La2NiRhO6 (No. 11) | r2SCAN+U | mass density 7.21 g/cc | E_hull (compound itself excluded from the hull) 14 meV per atom
cubic Laves phase PuIr2 | r2SCAN meta-GGA | largest site-resolved magnetic moment 4.67 Bohr magnetons | saturation magnetisation μ_0M_s 0.00 T | absolute value of the spin polarization at EF 0.0 % | energy of the lowest non-ferromagnetic order relative to the ferromagnetic state -22 meV per magnetic atom
Tl2ReF6 (No. 164) | r2SCAN meta-GGA | magnetic moment 0.00 μ_B/atom
Ag2CuF6 (No. 14) | r2SCAN meta-GGA | V/N 13.5 A^3/atom
CuScZrSe4 (No. 74) | DFT (PBE) | mass density 5.18 g/cc | E_hull (compound itself excluded from the hull) 7 meV per atom | atomization energy per atom 4.70 eV/atom | Fermi-level density of states 0.04 per eV per atom
Zn2Al3As3Te2 (Imm2) | r2SCANh | theoretical smallest direct band-gap energy Eg,dir 2.18 eV | mass density 4.61 g/cc | E_hull (compound itself excluded from the hull) 34 meV per atom
RbAg2F7 (No. 15) | r2SCAN meta-GGA | magnetic moment 0.00 μ_B/atom
TcI3 (No. 59) | r2SCAN meta-GGA | V/N 37.0 A^3/atom
Mg4SnTe2 (No. 156) | r2SCAN meta-GGA | ΔHf -0.66 eV/atom
Fe3F8 (Amm2) | r2SCAN+U | largest site-resolved magnetic moment 4.10 Bohr magnetons | saturation magnetisation μ_0M_s 0.00 T | absolute value of the spin polarization at EF 0.0 % | energy of the lowest non-ferromagnetic order relative to the ferromagnetic state -69 meV per magnetic atom
La6MgInC2 (Fm-3m) | r2SCAN+rVV10 | ΔHf -0.28 eV/atom
Li5In2Al3S10 (C2) | HSE06 hybrid DFT | theoretical bandgap energy 4.01 eV
K2CoI4 (No. 4) | r2SCAN+U+rVV10 | mass density 3.84 g/cc | E_hull (compound itself excluded from the hull) -10 meV per atom
TlTe (R3m) | r2SCAN+rVV10 | magnetic moment 0.00 μ_B/atom
Ca3Al2Ir2O12 (No. 1) | r2SCAN+rVV10 | ΔHf -2.27 eV/atom
PtTa2Se7 (No. 12) | r2SCAN meta-GGA | ΔHf -0.72 eV/atom
SnSiS3 (No. 14) | DFT (PBE) | V/N 26.4 A^3/atom
Eu3Ag2 (No. 127) | r2SCAN meta-GGA | largest site-resolved magnetic moment 7.05 Bohr magnetons | saturation magnetisation μ_0M_s 1.70 T | absolute value of the spin polarization at EF 43 % | energy of the lowest non-ferromagnetic order relative to the ferromagnetic state 19 meV per magnetic atom
K2PdPo2 (No. 71) | r2SCAN meta-GGA | V/N 35.1 A^3/atom
K3YIr2O9 (No. 164) | r2SCAN meta-GGA | largest site-resolved magnetic moment 0.87 Bohr magnetons | saturation magnetisation μ_0M_s 0.00 T
ZnGaAsTe (No. 9) | r2SCAN+rVV10 | mass density 5.54 g/cc | E_hull (compound itself excluded from the hull) 60 meV per atom | atomization energy per atom 3.00 eV/atom
Mn9Al (No. 4) | r2SCAN meta-GGA | largest site-resolved magnetic moment 3.71 Bohr magnetons | saturation magnetisation μ_0M_s 0.31 T | absolute value of the spin polarization at EF 16 % | energy of the lowest non-ferromagnetic order relative to the ferromagnetic state -277 meV per magnetic atom
NaY2CuSn2 (No. 156) | DFT (PBEsol) | mass density 6.03 g/cc | Fermi-level density of states 0.18 per eV per atom
NiCu2Al5 (No. 160) | r2SCAN meta-GGA | mass density 4.54 g/cc | E_hull (compound itself excluded from the hull) 2 meV per atom | atomization energy per atom 4.16 eV/atom | Fermi-level density of states 0.23 per eV per atom
Ba3Be2Si2O9 (No. 5) | PBEsol, fully quasi-harmonic | average linear CTE at room temperature from full quasi-harmonic PBEsol calculations 13.7 10⁻⁶/K
Pd5Tl2Bi (P4/mmm) | r2SCAN meta-GGA | ΔHf -0.14 eV/atom
PdSe4 (No. 2) | r2SCAN+rVV10 | mass density 5.42 g/cc | E_hull (compound itself excluded from the hull) 109 meV per atom | atomization energy per atom 3.14 eV/atom | Fermi-level density of states 0.19 per eV per atom
CeHg2F8 (No. 121) | r2SCAN+rVV10 | shear elastic modulus 13 GPa | elastic modulus 39 GPa
LaAgAu (Pnma) | r2SCAN meta-GGA | shear elastic modulus 12 GPa | elastic modulus 35 GPa
vacancy-ordered double perovskite Cs2WCl6 | a test of r2SCAN+U+rVV10's magnetic order (no splitting calculated) | mean altermagnetic spin-splitting energy calculated with the HSE06 hybrid functional 0.000 eV
GdMg6Pt3 (No. 176) | r2SCAN meta-GGA | V/N 20.3 A^3/atom
MnMoN2 (No. 57) | r2SCAN meta-GGA | energy lowering from the most stable collinear to a non-collinear spin structure 0.0 meV per magnetic atom | non-collinear energy gain ΔE at fixed cell and atomic positions 0.0 meV per magnetic atom | noncoplanar stabilization energy relative to the most stable coplanar or collinear spin configuration 0.0 meV per magnetic atom | E(trial's own order) − E(lowest order found, collinear or not) 0.0 meV per magnetic atom | m_net per magnetic atom (spins free to rotate) 0.00 Bohr magnetons | magnetisation μ₀M with spins free to rotate 0.00 T